DFT results

Within DFT-r2SCAN, LaYPd2As2 (P-3m1) is found to have an average Bader volume of La of 21.5 Å³, an average Bader volume of Y of 15.1 Å³, an average Bader volume of Pd of 21.5 Å³ and an average Bader volume of As of 23.8 Å³.
Within DFT-r2SCAN, intermetallic CaPt2ZnAl (I-4m2, no. 119) is found to have an average Bader volume of Ca of 13.3 Å³, an average Bader volume of Pt of 29.5 Å³, an average Bader volume of Zn of 13.5 Å³ and an average Bader volume of Al of 7.2 Å³.
Within DFT-r2SCAN, the strontium hafnium oxide SrHfO3 (Imma, no. 74) is found to have an average Bader volume of Sr of 16.4 Å³, an average Bader volume of Hf of 9.7 Å³ and an average Bader volume of O of 14.1 Å³.
Within r2SCAN+rVV10, C30H40S2 (P-1, no. 2) is found to have an average Bader volume of C of 9.3 Å³, an average Bader volume of H of 6.8 Å³ and an average Bader volume of S of 23.7 Å³.
Within DFT-r2SCAN, intermetallic ZrPtGa5 (P4/mmm, no. 123) is found to have an average Bader volume of Zr of 14.8 Å³, an average Bader volume of Pt of 22.4 Å³ and an average Bader volume of Ga of 16.8 Å³.
Within r2SCAN+U, the lithium nickel platinum oxide LiNiPtO4 (Imma, no. 74) is found to have an average Bader volume of Li of 3.3 Å³, an average Bader volume of Ni of 7.7 Å³, an average Bader volume of Pt of 12.5 Å³ and an average Bader volume of O of 12.6 Å³.
Within DFT-r2SCAN, intermetallic ScMn2Co9 (R-3m, no. 166) is found to have an average Bader volume of Sc of 10.6 Å³, an average Bader volume of Mn of 12.2 Å³ and an average Bader volume of Co of 12.9 Å³.
LiNp2Cl11 (Ibam) was studied in r2SCAN+rVV10, where its average Bader volume of Li equals 4.4 Å³, its average Bader volume of Np equals 17.2 Å³ and its average Bader volume of Cl equals 32.9 Å³.
Within DFT-r2SCAN, ZnGeF6 (P-31c, no. 163) is found to have an average Bader volume of Zn of 8.6 Å³, an average Bader volume of Ge of 5.4 Å³ and an average Bader volume of F of 12.9 Å³.
Within DFT-r2SCAN, intermetallic NbVIr2Sn2 (Pm, no. 6) is found to have an average Bader volume of Nb of 14.8 Å³, an average Bader volume of V of 11.5 Å³, an average Bader volume of Ir of 24.8 Å³ and an average Bader volume of Sn of 19.6 Å³.
Within DFT-r2SCAN, Mg4PdZn (I422) is found to have an average Bader volume of Mg of 9.8 Å³, an average Bader volume of Pd of 40.8 Å³ and an average Bader volume of Zn of 33.4 Å³.
Within DFT-r2SCAN, intermetallic VGa3 (I4/mmm, no. 139) is found to have an average Bader volume of V of 11.6 Å³ and an average Bader volume of Ga of 15.3 Å³.
Within DFT-r2SCAN, intermetallic Zr4RhPd (P4/mmm, no. 123) is found to have an average Bader volume of Zr of 17.3 Å³, an average Bader volume of Rh of 23.3 Å³ and an average Bader volume of Pd of 23.3 Å³.
intermetallic Y6NiRu (Pmc21, no. 26) was studied in DFT-r2SCAN, where its average Bader volume of Y equals 23.4 Å³, its average Bader volume of Ni equals 34.6 Å³ and its average Bader volume of Ru equals 39.6 Å³.
GdZnTl (P63/mmc) was studied in DFT-r2SCAN, where its average Bader volume of Gd equals 19.7 Å³, its average Bader volume of Zn equals 19.6 Å³ and its average Bader volume of Tl equals 30.3 Å³.
intermetallic TiCoRhZn (F-43m, no. 216) was studied in DFT-r2SCAN, where its average Bader volume of Ti equals 9.1 Å³, its average Bader volume of Co equals 13.4 Å³, its average Bader volume of Rh equals 18.0 Å³ and its average Bader volume of Zn equals 11.5 Å³.